Computed values

Bi2 K1 Po2 (R-3m, rhombohedral) | r2SCAN+rVV10 | density 7.55 g/cm^3 | energy relative to the most stable decomposition products 214 meV per atom | crystal binding energy relative to isolated atoms 2.42 eV atom⁻¹ | N(E_F) 0.72 per eV per atom